Crystal, Space group, Case, Method, Remark, Result
4H-SiC, "P6₃mc, hexagonal", "pair made of a substitutional B impurity at the C site and a substitutional Be impurity at the Si site (B_{C}–Be_{Si}), 4H polytype, charge -2, spin 1/2, on the hexagonal site of Si and the quasi-cubic site of C, about Cs symmetry, nucleus: C with 4 Si at 1.87 to 1.91 Å, 3.07 Å from the atom with the most spin, mean of 2 alike", r²SCAN on HSE06 geometries, in a test radical the isotropic part was over 25% off the all-electron value, isotropic HFCC for ¹³C 19.1 MHz; ¹³C anisotropic hyperfine parameter b (A∥ = a + 2b) 4.12 MHz
diamond (C), -, "Fe substitutional (Fe_{C}), charge -1, spin 1/2, about C3v symmetry, nucleus: C with 4 C at 1.52 to 1.55 Å, 3.84 Å from the atom with the most spin, mean of 3 alike", DFT-HSE06, -, isotropic HFCC for ¹³C 22.1 MHz; ¹³C anisotropic hyperfine parameter b (A∥ = a + 2b) 1.76 MHz; atomic spin population (Voronoi partitioning) 0.015 electrons; s-orbital spin population in the atom's PAW sphere 0.003 electrons; atomic p spin population ρp (PAW sphere) 0.008 electrons
m-HfO₂, -, "pair made of a substitutional C impurity at the O site and a substitutional Y impurity at the Hf site (C_{O}–Y_{Hf}), charge +2, spin 1/2, on the O site with 3 Hf at a mean 2.08 Å, about C1 symmetry, nucleus: C with 2 O at 1.37 to 1.41 Å, 2 Hf at 2.30 to 2.52 Å and 1 Y at 2.66 Å, part of the defect and with the most spin", DFT-HSE06, -, isotropic HFCC for ¹³C 82.9 MHz; ¹³C anisotropic hyperfine parameter b (A∥ = a + 2b) 59.3 MHz; atomic spin population (Voronoi partitioning) 0.542 electrons; s-orbital spin population in the atom's PAW sphere 0.021 electrons; atomic p spin population ρp (PAW sphere) 0.293 electrons